Computed values

Calculations on Zr incorporated on the In sublattice (site 2 of 2) in super-Cmcm indium antimonide (1 out of 12) with GGA-PBEsol yield a substitution energy E_sub of -0.80 eV. With vdW-DF, we obtain for Cl substituting for O in Y4O (Pm-3m) (1 in 8) (remark: doubtful: it includes the strain energy of another functional's geometry) a substitution energy E_sub of 2.88 eV. With GGA-PBEsol, we obtain for Ge incorporated on the Al sublattice in Ti2VIr2CoAl2 (P-4m2) (1 out of 8) a substitution energy E_sub of 0.62 eV. With MACE-MPA-0 (machine-learned potential), we obtain for Mg substituting for Hf (15-fold site) in Hf5Si3 (P63/mcm) (1 in 20) a substitution energy E_sub of 1.42 eV. Calculations on W incorporated on the Ti sublattice in L12 TiPd3 (1 out of 8) with HSE yield a substitution energy E_sub of 3.98 eV. With r²SCAN, we obtain for As substituting for Sn in Pt2Zn3Sn2 (P63/mmc) (1 in 12) a substitution energy E_sub of 0.50 eV. Calculations on Nb incorporated on the Zr sublattice in ZrNiCuSi2 (I-4m2) (1 out of 5) with rev-vdW-DF2 (remark: doubtful: it includes the strain energy of another functional's geometry) yield a substitution energy E_sub of 1.41 eV. Calculations on V substituting for Mn in Sc2MnRh5B2 (P4/mbm) (1 in 4) with GGA-PBEsol (remark: not the ground state) yield a substitution energy E_sub of -0.45 eV. With LDA, we obtain for Ga incorporated on the Al sublattice (site 2 of 2) in Ag3CuAl2 (P3m1) (1 out of 8) (remark: doubtful: it includes the strain energy of another functional's geometry) a substitution energy E_sub of 0.11 eV. Calculations on Te incorporated on the Sb sublattice (site 2 of 5) in BeSb2 (C2/c) (1 out of 32) with SevenNet-l3i5 (machine-learned potential) yield a substitution energy E_sub of -0.52 eV. With r2SCAN+D4, we obtain for O incorporated on the Se sublattice (3-fold site) in laitakarite (Bi4Se3) (1 out of 12) a substitution energy E_sub of -0.49 eV. Calculations on Te incorporated on the Sn sublattice in Sr3Sn2O7 (Cmcm) (1 out of 4) with SevenNet-0 (machine-learned potential) yield a substitution energy E_sub of 2.48 eV. With r2SCAN+SOC, we obtain for W substituting for Nb in Hf3NbMo2N6 (R3) (1 in 4) a substitution energy E_sub of 1.66 eV. With HSE, we obtain for Rh incorporated on the Nb sublattice (12-fold site) in Nb5Te4 (I4/m) (1 out of 15) (remark: doubtful: the cells may differ in a second way, such as a distortion that only some of them made, so their differences needn't come from the stated change) a substitution energy E_sub of -0.35 eV. With r²SCAN, we obtain for Se substituting for P (site 4 of 7) in Al6BP7 (R3m) (1 in 21) a substitution energy E_sub of 0.79 eV. Calculations on Pt incorporated on the In sublattice in chalcopyrite silver indium selenide (1 out of 8) with r²SCAN yield a substitution energy E_sub of 2.80 eV. Calculations on Ga substituting for In (next to 3 As and 1 P) in CuPt-ordered In2PAs (R3m) (1 in 14) with MACE-MPA-0 (machine-learned potential) yield a substitution energy E_sub of -0.26 eV. With PET-OMat-S (machine-learned potential), we obtain for Ti incorporated on the Y sublattice in YCu2BiO2Se2 (P4mm) (1 out of 4) a substitution energy E_sub of 2.63 eV. Calculations on Sb incorporated on the Se sublattice (site 4 of 5) in Mo3VS3Se5 (P3m1) (1 out of 15) with HSE06+D3(BJ) (remark: doubtful: it includes the strain energy of another functional's geometry) yield a substitution energy E_sub of 2.23 eV. With HSE, we obtain for Si incorporated on the P sublattice (site 1 of 8) in In3Al5P8 (R3m) (1 out of 24) (remark: doubtful: it includes the strain energy of another functional's geometry) a substitution energy E_sub of 2.35 eV. Calculations on Zn substituting for Mg in Mg2WRh3 (P4/mmm) (1 in 8) with r²SCAN yield a substitution energy E_sub of -0.04 eV. Calculations on S incorporated on the F sublattice (site 3 of 3) in Ge2SnF8 (C2/m) (1 out of 24) with LDA (remark: doubtful: it includes the strain energy of another functional's geometry) yield a substitution energy E_sub of 4.07 eV. With GGA-PBEsol, we obtain for Cu incorporated on the Co sublattice in Co3Si (P6_3/mmc) (1 out of 18) a substitution energy E_sub of 0.54 eV. Calculations on Li incorporated on the Zn sublattice (site 2 of 3) in Ba2Zn4In3Sn (P-4m2) (1 out of 16) with vdW-DF3-opt1 (remark: doubtful: it includes the strain energy of another functional's geometry) yield a substitution energy E_sub of -0.15 eV. With HSE, we obtain for S incorporated on the Se sublattice in BeAg2GeSe4 (I-4) (1 out of 16) (remark: doubtful: it includes the strain energy of another functional's geometry) a substitution energy E_sub of -0.14 eV. Calculations on Pb incorporated on the Sn sublattice in Sr2Rh3Sn (R-3m) (1 out of 4) with rev-vdW-DF2 (remark: doubtful: it includes the strain energy of another functional's geometry) yield a substitution energy E_sub of 0.88 eV. Calculations on Zn substituting for Na in NaBGeO4 (I-4) (1 in 8) with OFR2 (remark: doubtful: it includes the strain energy of another functional's geometry) yield a substitution energy E_sub of 3.60 eV. With HSE, we obtain for Nb incorporated on the Zr sublattice (16-fold site) in ZrCuAl2 (C2/m) (1 out of 9) a substitution energy E_sub of 0.54 eV. Calculations on Y incorporated on the La sublattice (site 2 of 2) in La6P5S (C2/m) (1 out of 18) with HSE yield a substitution energy E_sub of 0.12 eV. With GGA-PBEsol, we obtain for I incorporated on the S sublattice in BaCu3S3 (R-3) (1 out of 12) a substitution energy E_sub of 0.06 eV. Calculations on In incorporated on the W sublattice in wolframite-type magnesium tungstate (1 out of 4) with r²SCAN (remark: doubtful) yield a substitution energy E_sub of 9.26 eV. Calculations on N substituting for C in a sheet of Nb2CSe2 (1 in 9) with SG4 (remark: doubtful: it includes the strain energy of another functional's geometry) yield a substitution energy E_sub of -0.92 eV.